{"formula": "ordered Ga₀.₈Al₀.₂P₀.₆As₀.₄", "sg": "R3m", "xc": "GGA-PBEsol", "lowest optical phonon frequency at Γ (imaginary shown as negative) [cm-1]": 46.91, "lattice thermal conductivity (κxx + κyy + κzz)/3 at 300 K [W m⁻¹ K⁻¹]": 27.46, "basal-plane (⊥ c) lattice thermal conductivity at T = 300 K [W m⁻¹ K⁻¹]": 31.86, "phonon thermal conductivity along the c-axis at 300 K [W m⁻¹ K⁻¹]": 18.66, "κl,avg (300 K, no isotope scattering) [W m⁻¹ K⁻¹]": 27.98}
{"formula": "MoNi5", "sg": "Cmmm", "case": "at 4 GPa", "xc": "HSE", "mean atomic volume [A^3/atom]": 11.0}
{"formula": "HgZnTe2", "sg": "I-42d", "xc": "r²SCAN", "lowest optical phonon frequency at Γ (imaginary shown as negative) [cm-1]": 26.87}
{"formula": "Cu₂NaAsTe₄", "sg": "I4̄2m", "xc": "HSE03", "calculated Eg^dir [eV]": 0.931, "orientationally averaged effective hole mass (harmonic average) [m₀]": 0.547}